DFT results

crystal	space group	functional	remark	energy of mixing from CsAuCl3 and CsAuI3 in the I4/mmm structure [meV/atom]
tetragonal Cs2Au2I5Cl	I4mm, #107	r²SCAN	doubtful: it includes the strain energy of another functional's geometry	2.839
orthorhombic CsAuICl2	Fmmm, #69	r²SCAN	doubtful: it includes the strain energy of another functional's geometry	1.802